Calculated properties

[HSE06 (relaxed in HSE06)] hydrogen interstitial defect in amorphous In-Hf-Zn oxide of metal composition In:Hf:Zn = 3:1:2, 145-atom supercell, sample 3, EF at the CBM, referenced to ½H₂ (remark: a learned potential made the glass; the activation energy is too high, to judge by measurements on In-Ga-Zn oxides): lowest formation energy plus long-range migration barrier (charge +1) = 0.35 eV
[HSE06] hydrogen interstitial defect in amorphous In-Al-Zn oxide of metal composition In:Al:Zn = 3:1:2, 154-atom supercell, sample 4, EF at the CBM, referenced to ½H₂ (remark: a learned potential made the glass; the activation energy is too high, to judge by measurements on In-Ga-Zn oxides): lowest formation energy plus long-range migration barrier (charge +1) = 0.21 eV
[HISS] hydrogen interstitial defect in amorphous In-Ga-Zn oxide of metal composition In:Ga:Zn = 3:1:1, 168-atom supercell, sample 7, EF at the CBM, referenced to ½H₂ (remark: a learned potential made the glass; the activation energy is too high, to judge by measurements): lowest formation energy plus long-range migration barrier (charge +1) = 0.09 eV
[HSE06 (relaxed in HSE06)] hydrogen interstitial defect in amorphous In-Ga-Mg oxide of metal composition In:Ga:Mg = 1:1:1, 154-atom supercell, sample 5, EF at the CBM, referenced to ½H₂ (remark: a learned potential made the glass; the activation energy is too high, to judge by measurements on In-Ga-Zn oxides): lowest formation energy plus long-range migration barrier (charge +1) = 0.83 eV